Simulation summary

crystal; symmetry; functional; formation energy [eV per atom]
Cd3Zn3S4Te2; P3m1; HSE; -0.7
Ta2RuRh; Fm-3m; GGA-PBEsol; -0.2
PtAlO4; Cmmm; GGA-PBEsol; -1.6
Ta3V2CN4; P-6m2; GGA-PBEsol; -1.1